DFT results

At the r2SCAN meta-GGA level, Li3Y(BO3)2 (space group P21/c, no. 14) shows a strongest infrared line wavenumber of 1317 cm-1, an intensity of the strongest infrared line of 1893 km/mol, an infrared intensity sum of 8020 km/mol and a maximum polar-mode LO frequency ω_LO of 1429 cm-1. At the r2SCAN meta-GGA level, Pd2OCl2 (space group I41/amd, no. 141) shows a strongest infrared line wavenumber of 601 cm-1, an intensity of the strongest infrared line of 210 km/mol, an infrared intensity sum of 562 km/mol and a maximum polar-mode LO frequency ω_LO of 647 cm-1. According to r2SCAN+U and HSE06, Mg6CoMnO8 (space group P4/mmm) has a strongest infrared line wavenumber of 365 cm-1, an intensity of the strongest infrared line of 5303 km/mol, an infrared intensity sum of 9806 km/mol and a maximum polar-mode LO frequency ω_LO of 678 cm-1. At the r2SCAN meta-GGA level, Ba2PO3N (space group Pnma, no. 62) shows a strongest infrared line wavenumber of 891 cm-1, an intensity of the strongest infrared line of 955 km/mol, an infrared intensity sum of 5230 km/mol and a maximum polar-mode LO frequency ω_LO of 1110 cm-1. At the r2SCAN meta-GGA level, layered LiRhO2 (space group R-3m, no. 166) shows a strongest infrared line wavenumber of 486 cm-1, an intensity of the strongest infrared line of 1558 km/mol, an infrared intensity sum of 2726 km/mol and a maximum polar-mode LO frequency ω_LO of 627 cm-1. At the r2SCAN meta-GGA level, KOH·H2O (space group P21/c, no. 14) shows a strongest infrared line wavenumber of 2630 cm-1, an intensity of the strongest infrared line of 3269 km/mol, an infrared intensity sum of 6480 km/mol and a maximum polar-mode LO frequency ω_LO of 3683 cm-1. According to r2SCAN meta-GGA, K3(B12H12)Br (space group R-3m) has a strongest infrared line wavenumber of 2553 cm-1, an intensity of the strongest infrared line of 1939 km/mol, an infrared intensity sum of 4291 km/mol and a maximum polar-mode LO frequency ω_LO of 2622 cm-1. At the r2SCAN meta-GGA level, β-PbTeO3 shows a strongest infrared line wavenumber of 643 cm-1, an intensity of the strongest infrared line of 1608 km/mol, an infrared intensity sum of 4047 km/mol and a maximum polar-mode LO frequency ω_LO of 761 cm-1. According to r2SCAN meta-GGA, Y6TeO12 (space group R-3, no. 148) has a strongest infrared line wavenumber of 391 cm-1, an intensity of the strongest infrared line of 4084 km/mol, an infrared intensity sum of 15620 km/mol and a maximum polar-mode LO frequency ω_LO of 693 cm-1. At the r2SCAN meta-GGA level, H-type La2Si2O7 (space group P-1) shows a strongest infrared line wavenumber of 938 cm-1, an intensity of the strongest infrared line of 739 km/mol, an infrared intensity sum of 8728 km/mol and a maximum polar-mode LO frequency ω_LO of 1054 cm-1. At the r2SCAN meta-GGA level, Mg3Nb2O8 (space group C2/m, no. 12) shows a strongest infrared line wavenumber of 642 cm-1, an intensity of the strongest infrared line of 1913 km/mol, an infrared intensity sum of 9859 km/mol and a maximum polar-mode LO frequency ω_LO of 881 cm-1. At the r2SCAN+rVV10 and r2SCAN level, Sr2SnBiP (space group P21/m, no. 11) shows a strongest infrared line wavenumber of 285 cm-1, an intensity of the strongest infrared line of 589 km/mol, an infrared intensity sum of 1546 km/mol and a maximum polar-mode LO frequency ω_LO of 315 cm-1. According to r2SCAN meta-GGA, Ba2HfP2N6 (space group R-3m, no. 166) has a strongest infrared line wavenumber of 1090 cm-1, an intensity of the strongest infrared line of 9659 km/mol, an infrared intensity sum of 15912 km/mol and a maximum polar-mode LO frequency ω_LO of 1206 cm-1. At the r2SCAN+U and HSE06 level, (VO)2P2O7 (space group Pbcn, no. 60) shows a strongest infrared line wavenumber of 855 cm-1, an intensity of the strongest infrared line of 2758 km/mol, an infrared intensity sum of 14066 km/mol and a maximum polar-mode LO frequency ω_LO of 1313 cm-1. According to r2SCAN+rVV10 and r2SCAN, defect chalcopyrite ZnIn2Te4 has a strongest infrared line wavenumber of 163 cm-1, an intensity of the strongest infrared line of 380 km/mol, an infrared intensity sum of 948 km/mol and a maximum polar-mode LO frequency ω_LO of 194 cm-1. At the r2SCAN meta-GGA level, YCuS2 (space group Pnma, no. 62) shows a strongest infrared line wavenumber of 203 cm-1, an intensity of the strongest infrared line of 502 km/mol, an infrared intensity sum of 1679 km/mol and a maximum polar-mode LO frequency ω_LO of 374 cm-1. At the r2SCAN meta-GGA level, Sr2LaTaO6 (space group P21/c, no. 14) shows a strongest infrared line wavenumber of 256 cm-1, an intensity of the strongest infrared line of 1538 km/mol, an infrared intensity sum of 11425 km/mol and a maximum polar-mode LO frequency ω_LO of 666 cm-1. At the r2SCAN+rVV10 and r2SCAN level, Ca4As2Se (space group Fd-3m) shows a strongest infrared line wavenumber of 202 cm-1, an intensity of the strongest infrared line of 1579 km/mol, an infrared intensity sum of 1820 km/mol and a maximum polar-mode LO frequency ω_LO of 260 cm-1. According to r2SCAN+rVV10 and r2SCAN, Cs2PdAs2 (space group Cmcm) has a strongest infrared line wavenumber of 282 cm-1, an intensity of the strongest infrared line of 67.0 km/mol, an infrared intensity sum of 282 km/mol and a maximum polar-mode LO frequency ω_LO of 288 cm-1. According to r2SCAN and HSE06, CaGd2O4 (space group Fd-3m, no. 227) has a strongest infrared line wavenumber of 249 cm-1, an intensity of the strongest infrared line of 3553 km/mol, an infrared intensity sum of 5382 km/mol and a maximum polar-mode LO frequency ω_LO of 563 cm-1. At the r2SCAN meta-GGA level, AgInZrS4 (space group Imma) shows a strongest infrared line wavenumber of 178 cm-1, an intensity of the strongest infrared line of 714 km/mol, an infrared intensity sum of 4081 km/mol and a maximum polar-mode LO frequency ω_LO of 349 cm-1. According to r2SCAN meta-GGA, TeO2 (space group C2, no. 5) has a strongest infrared line wavenumber of 650 cm-1, an intensity of the strongest infrared line of 671 km/mol, an infrared intensity sum of 2897 km/mol and a maximum polar-mode LO frequency ω_LO of 791 cm-1. According to r2SCAN meta-GGA, Lu2SiO5 (space group P21/c, no. 14) has a strongest infrared line wavenumber of 971 cm-1, an intensity of the strongest infrared line of 877 km/mol, an infrared intensity sum of 5963 km/mol and a maximum polar-mode LO frequency ω_LO of 1052 cm-1. At the r2SCAN meta-GGA level, LaB2O4F (space group Pbca, no. 61) shows a strongest infrared line wavenumber of 1414 cm-1, an intensity of the strongest infrared line of 2271 km/mol, an infrared intensity sum of 7065 km/mol and a maximum polar-mode LO frequency ω_LO of 1582 cm-1.